Task: estimate the DFT (r2SCAN) result for PbTa2O6 (P4/mmm) (+0.75% uniaxial strain along [001]).
Answer: strain energy 0.765 meV/atom and uniaxial stress (+ tensile, − compressive) 2.318 GPa